{"compound": "Ag3SbS2TeSe", "space_group": "P1", "method": "HSE06", "excess enthalpy over a mechanical mixture of C2 Ag3SbS2Se2 and C2 Ag3SbS2Te2 [meV/atom]": 2.952}